Calculated properties

Q: What does PBE0 give for the complex formed by aluminum at the zirconium position and magnesium at the zirconium position in monoclinic zirconium(IV) oxide in P2_1/c (remark: the host may rearrange around Al_Zr–Mg_Zr(+1); the host may rearrange around Mg_Zr(+1))?
A: The binding energy (Al_Zr× + Mg_Zr• → (Al_Zr-Mg_Zr)•, positive means attraction) is 1.05 eV.

Q: What does PBE0 give for C on Al's site next to a vacancy of O in α-Al2O3 in R-3c (remark: C_Al–v_O(+3) may not be converged; C_Al–v_O can rearrange into a lower defect)?
A: The binding energy (C_Al• + V_O•• → (C_Al-V_O)•••, positive means attraction) is 0.60 eV.

Task: estimate the DFT-HSE06 result for the complex formed by fluorine at the oxygen position and silicon at the hafnium position in ordered Hf0.5Zr0.5O2 in Pc (an ordered alloy) (remark: some electrons of F_O–Si_Hf(-5) may be the host's own; F_O–Si_Hf(-5) may not be converged; some electrons of Si_Hf(-2) may be the host's own).
Answer: binding energy (F_O′ + Si_Hf′′ + 2 e⁻ → (F_O-Si_Hf)′′′′′, positive means attraction) 0.91 eV

Q: What does DFT-HSE06 give for the complex formed by magnesium at the hafnium position and zirconium at the hafnium position in polar orthorhombic hafnium(IV) oxide in Pca2_1?
A: The binding energy (Fermi level in the middle of the gap, positive means attraction) is 0.04 eV and the binding energy (Fermi level at the conduction band minimum, positive means attraction) is -0.37 eV.

Task: estimate the DFT-r2SCAN result for Be on B's site next to a vacancy of B in h-BN in P63/mmc (remark: Be_B–v_B(-3) may not be converged; Be_B–v_B can rearrange into a lower defect; v_B can rearrange into a lower defect).
Answer: binding energy (Be_B′ + V_B′′ → (Be_B-V_B)′′′, positive means attraction) -1.03 eV

Q: What does DFT-r2SCAN give for the complex formed by arsenic at the silicon position and the silicon vacancy in α-quartz silicon(IV) oxide?
A: The binding energy (As_Si• + V_Si′ → (As_Si-V_Si)×, positive means attraction) is 2.65 eV.

Q: What does DFT-HSE06 give for the complex formed by oxygen at the nitrogen position and oxygen at the nitrogen position in gallium mononitride (GaN)?
A: The binding energy (Fermi level at the valence band maximum, positive means attraction) is -0.46 eV, the binding energy (Fermi level in the middle of the gap, positive means attraction) is -0.46 eV, the binding energy (Fermi level at the conduction band minimum, positive means attraction) is -0.28 eV and the binding energy (neutral pair from neutral constituents, positive means attraction) is -0.28 eV.

Q: What does DFT-HSE06 give for the complex formed by arsenic at a substitutional site and bismuth at a substitutional site in germanium (Ge)?
A: The binding energy (Fermi level at the valence band maximum, positive means attraction) is -0.34 eV, the binding energy (Fermi level in the middle of the gap, positive means attraction) is -0.23 eV, the binding energy (Fermi level at the conduction band minimum, positive means attraction) is 0.52 eV and the binding energy (neutral pair from neutral constituents, positive means attraction) is 0.52 eV.

Q: What does DFT-r2SCAN give for B on Si's site next to P on Si's site in HfSiO4 in I41/amd (remark: some electrons of B_Si–P_Si(-4) may be the host's own; B_Si–P_Si(-4) may not be converged; some electrons of P_Si(-3) may be the host's own)?
A: The binding energy (B_Si′ + P_Si′′′ → (B_Si-P_Si)′′′′, positive means attraction) is -0.53 eV.

Q: What does DFT-HSE06 give for the complex formed by indium at the gallium position and magnesium at the gallium position in monoclinic gallium sesquioxide?
A: The binding energy (In_Ga× + Mg_Ga• → (In_Ga-Mg_Ga)•, positive means attraction) is 0.11 eV, the binding energy (In_Ga× + Mg_Ga× → (In_Ga-Mg_Ga)×, positive means attraction) is 0.01 eV and the binding energy (In_Ga× + Mg_Ga′ → (In_Ga-Mg_Ga)′, positive means attraction) is 0.00 eV.

Q: What does DFT-HSE06 give for the complex formed by germanium at the silicon position and antisite silicon on the nitrogen sublattice in β-trisilicon tetranitride (remark: Ge_Si–Si_N(+1) can rearrange into a lower defect; the host may rearrange around Ge_Si–Si_N(+1); Ge_Si–Si_N can rearrange into a lower defect)?
A: The binding energy (Ge_Si× + Si_N• → (Ge_Si-Si_N)•, positive means attraction) is 0.68 eV.

Q: What does DFT-HSE06 give for the complex formed by arsenic at the silicon position and phosphorus at the silicon position in 4H-carborundum in P6_3mc?
A: The binding energy (Fermi level at the valence band maximum, positive means attraction) is -0.46 eV, the binding energy (Fermi level in the middle of the gap, positive means attraction) is -0.46 eV, the binding energy (Fermi level at the conduction band minimum, positive means attraction) is 0.19 eV and the binding energy (neutral pair from neutral constituents, positive means attraction) is 0.19 eV.

Task: estimate the DFT-HSE06 result for the complex formed by phosphorus at the silicon position and an oxygen interstitial in zinc-blende Si0.5Ge0.5 (an ordered alloy) (remark: P_Si–O_i(+1) can rearrange into a lower defect; P_Si(+1) can rearrange into a lower defect).
Answer: binding energy (Fermi level at the valence band maximum, positive means attraction) 0.16 eV, binding energy (Fermi level in the middle of the gap, positive means attraction) 0.16 eV, binding energy (Fermi level at the conduction band minimum, positive means attraction) 0.16 eV and binding energy (neutral pair from neutral constituents, positive means attraction) 0.16 eV

Task: estimate the DFT-HSE06 result for Ta on Mo's site next to a vacancy of Mo in 2H-MoS2 in P63/mmc.
Answer: binding energy (Fermi level at the valence band maximum, positive means attraction) 0.45 eV, binding energy (Fermi level in the middle of the gap, positive means attraction) -0.22 eV and binding energy (neutral pair from neutral constituents, positive means attraction) 0.45 eV

Task: estimate the DFT-HSE06 result for the complex formed by nitrogen at the oxygen position and a fluorine interstitial in indium gallium zinc oxide (InGaZnO4) in P2/m (an ordered alloy) (remark: N_O–F_i(+1) can rearrange into a lower defect; the host may rearrange around N_O–F_i(+1); N_O–F_i can rearrange into a lower defect; F_i can rearrange into a lower defect).
Answer: binding energy (Fermi level in the middle of the gap, positive means attraction) 1.08 eV